DFT results

Within harmonic transition-state theory on rev-vdW-DF2, the reaction Ti(N(CH3)2)2Cl2* → Ti(N(CH3)2)Cl2* + N(CH3)2* on Al-terminated γ-TiAl(110) precovered with 17.5 Al per nm² (1.37 nm² cell) (remark: this method missed its lab check on clean surfaces' barriers; may be too fast, as any rise to the separated fragments isn't counted) is found to have a log10(k_f/s⁻¹) at 200 °C of 9.5, a log10(k_f/s⁻¹) at 300 °C of 10.3, a log10(k_f/s⁻¹) at 400 °C of 10.8 and a reactive sticking coefficient at 300 °C (log10) of 0.0. Within harmonic transition-state theory on r²SCAN+rVV10//rev-vdW-DF2, dissociation of H from adsorbed BH2OC(CH3)(CHC(CH3)(O)), leaving BHOC(CH3)(CHC(CH3)(O))* with H* also adsorbed, at Mo(111) (remark: the same calculation in rev-vdW-DF2 missed its lab check on barriers; a lower, chelated state may have been missed) is found to have a log10(k_f/s⁻¹) at 200 °C of 13.0, a log10(k_f/s⁻¹) at 300 °C of 13.1 and a log10(k_f/s⁻¹) at 400 °C of 13.1.